Calculated properties

| Formula | Space group | Case | Functional | Remark | Result |
|---|---|---|---|---|---|
| O3/Ge(100)-(2×1) with OH and H on opposite ends of each dimer and every OH on the same side of the row | - | coverage 0.78 per nm², reacted: split into O (on Ge) and O2 (on Ge), 1 O-O bond opened | ωB97M-V//r²SCAN+rVV10 | not checked against measurements; other products may be lower | adsorption energy with surface reaction, referenced to the gas-phase molecule (exothermic negative) -6.32 eV |
| free-standing HfO2 slab (parent phase: monoclinic P21/c, orientation: (111), cation layers: 3) | - | 4 H2O(ads) per side per cell, cell area 49 Å² | PBEsol on r²SCAN+rVV10 geometries | the same calculation in r2SCAN+rVV10 missed its lab check | surface energy σ (mean of both faces, relative to the crystal and free H2O at 0 K) -0.24 J/m^2; binding energy per adsorbed H2O relative to the pristine film (negative for favorable binding) -1.232 eV |
| dimer-reconstructed Si(100)-(2×1) surface with each dimer atom capped by one H | - | etch step H2O2(g) → H2O (near the surface, with no covalent bond to it) + O (on the site's own Si and its neighbour Si), with the surface's Si-Si parted (the first reaction of H2O2 near the Si-H end group's bond of (*Si)2(*SiH)SiH), surface area of 1.18 nm² per cell | transition-state theory on RPBE//r²SCAN+rVV10 | r2SCAN+rVV10 missed its lab check on barriers; another bond may react more easily | log10 of the rate per empty site in s⁻¹ for gas-phase reactant at 1 Torr crossing the barrier at 25 °C -12.0; log10 of the rate per empty site in s⁻¹ for gas-phase reactant at 1 Torr crossing the barrier at 250 °C -5.8; log10 of the rate per empty site in s⁻¹ for gas-phase reactant at 1 Torr crossing the barrier at 600 °C -2.2 |
| alpha-quartz silica | P3_221 | H-F pair (H_i–F_O), defect charge -1, electron spin 1/2, point symmetry ~C1 | PBEsol on HSE06 geometries | this charge is never the stable one | total net spin on fluorine atoms 0.04 electrons; total net spin on hydrogen atoms 0.24 electrons; total net spin on oxygen atoms 0.22 electrons; total net spin on silicon atoms 0.50 electrons |
| WBe12 intermetallic | I4/mmm | r²SCAN geometry | LAK | - | mean Fermi velocity v_F 8.45 ×10⁵ m/s |
| reaction BCl2(NCO)(g) + e⁻ → BCl2(g) + NCO⁺(g) + 2e⁻ | - | - | CCSD(T)//ωB97X-D3(BJ) | not checked against measurements | thermodynamic energy threshold E_thr at 0 K 17.35 eV |
| bare Al(111) | - | O atom (bonded to 3 Al of the surface; one of 3 alike) of reacted O3 (split into 3 × O (on Al)), coverage 0.91 per nm² | PBEsol ΔSCF on r²SCAN+rVV10 geometries | its lab check passed, but had no case like this; other products may be lower | BE(O 1s) relative to the Fermi edge with single-line experimental calibration 531.25 eV |
| polar orthorhombic (Pca21) Hf0.5Zr0.5O2 with Ga on 6.25% of the cation sites and compensating vacancies on 1.56% of the O sites | - | (111) film at -1% biaxial strain, one quasi-random Hf15Zr15Ga2O63 cell, uniform polarization reversal through the tetragonal structure | r²SCAN | not checked against measurements; the tetragonal structure is distorted | energy barrier for polarization reversal 39.1 meV per formula unit; energy of the switched state relative to the initial state, with the dopant sites unchanged 32.4 meV per formula unit; P_sp (half the switching charge along c) 42.8 μC/cm2 |
| SiH3SiH2(ads) on Rh(111) with an initial acetylacetonate coverage of 1.3 per nm² | - | 1.57 nm² cell, acac: acetylacetonate | rev-vdW-DF2 | - | d_max(Si-H) within the adsorbate 1.50 Å; length of the Si–Si bond in the adsorbed state 2.33 Å |
| Zr4Al3 intermetallic | P6/mmm | Al interstitial (Al_i), Al interstitial in a split configuration with the Zr atom at a Zr site, Al-Zr axis ≈ ⟨120⟩ | PBEsol + dilute-defect thermodynamics | not checked against measurements | apparent activation energy of defect formation at 300 °C in the perfectly stoichiometric compound 4.08 eV; effective formation energy at 300 °C with 0.2 at.% excess Al 3.27 eV; effective formation energy at 300 °C with 0.2 at.% excess Zr 4.89 eV |
| a-GaZnO (Ga:Zn = 1:1) | - | Zn atom (bonded to 5 O at 1.93 to 2.40 Å), melt-quench model no. 1, without defects | r²SCAN | such values missed their lab check; a learned potential made the glass; the sign means little, as η is near 1 | ⁶⁷Zn NQCC (C_Q) 15.8 MHz; η_Q 0.91 |
| ZrAl intermetallic | Cmcm | - | r²SCAN + defect scattering theory | not checked against measurements | dilute-limit residual resistivity increase per at.% of excess Zr, off-stoichiometry accommodated by Zr antisites on the Al sublattice 39.2 micro-ohm cm; dilute-limit residual resistivity increase per at.% of excess Al, off-stoichiometry accommodated by Al antisites on the Zr sublattice 37.0 micro-ohm cm |